Formula, Symmetry, System, Method, Remark, γ_surf [J/m2]
Rh4Co5(100) slab, "I4/mmm, #139", t_film = 7.7 Å, WC, doubtful: it includes the strain energy of another functional's geometry, 2.87
KNa2P, Fm-3m, "(110) surface, 12.7 Å film", SCAN+rVV10, doubtful: it includes the strain energy of another functional's geometry, 0.54
BaInGa2Ge(100) slab, "C2, #5", t_film = 7.2 Å, mBEEF, doubtful: it includes the strain energy of another functional's geometry, 0.47
Ag2CuSnSe4(100) slab, "I-4, #82", t_film = 11.7 Å, GAM, doubtful: it includes the strain energy of another functional's geometry, 0.37
Nb3PdS6(11-20) slab, "R-3, #148", t_film = 11.6 Å, PET-OMAD-S (machine-learned potential), -, 0.52
HfGe2BiO8(100) slab, "I-4m2, #119", t_film = 6.8 Å, SevenNet-0 (machine-learned potential), -, 0.53
LaPtSbO6, P312, "(11-20) surface, 7.9 Å film", HSE06, -, 1.54
Ga2PSb(010) slab, "Cm, #8", t_film = 10.2 Å, PBEsol, -, 0.61
Cu2SnP2(10-11) slab, "P-3m1, #164", t_film = 11.8 Å, r2SCAN, -, 0.53
Ag2Cu7(11-20) slab, "R-3, #148", t_film = 9.1 Å, PET-OMat-S (machine-learned potential), -, 1.25
SrMgAl4(10-10) slab, "P6/mmm, #191", t_film = 8.0 Å, HSE06, doubtful: it includes the strain energy of another functional's geometry, 1.00
CdGa4Bi4S(010) slab, "R3m, #160", t_film = 6.6 Å, r2SCAN+D4, -, 0.47
Hg3ZrSe2Br6(001) slab, "P21/c, #14", t_film = 20.3 Å, PBEsol, -, 0.25
SrNiCu2(10-10) slab, "R-3m, #166", t_film = 7.1 Å, PET-OMat-S (machine-learned potential), -, 1.17
CrRh5, Cmmm, "(010) surface, 11.2 Å film", r2SCAN+rVV10, doubtful: it includes the strain energy of another functional's geometry, 2.84
RuPSe(010) slab, "P21/c, #14", t_film = 5.9 Å, PET-OMAD-S (machine-learned potential), -, 1.31
FePd3(11-20) slab, "R-3m, #166", t_film = 8.2 Å, HSE06, doubtful: it includes the strain energy of another functional's geometry, 1.49
MgHgTe2, I-42d, "(110) surface, 9.1 Å film", r2SCAN+D3(BJ), -, 0.36
Mg3La3Pt2Pd(10-10) slab, "P-62m, #189", t_film = 13.2 Å, r2SCAN+SOC, -, 1.05
MgCu2Zn4(0001) slab, "R-3m, #166", t_film = 12.4 Å, mBEEF, doubtful: it includes the strain energy of another functional's geometry, 1.03
CaPb2Te3, Immm, "(010) surface, 12.8 Å film", r2SCAN, -, 0.23
ScAgGa, Immm, "(100) surface, 8.9 Å film", BEEF-vdW, doubtful: it includes the strain energy of another functional's geometry, 1.18
Ir2Sn3, C2/c, "(110) surface, 10.3 Å film", r2SCAN+SOC, doubtful: it includes the strain energy of another functional's geometry, 1.27
SrNi2Ge, R-3m, "(11-20) surface, 4.1 Å film", HSE06, doubtful: it includes the strain energy of another functional's geometry, 1.12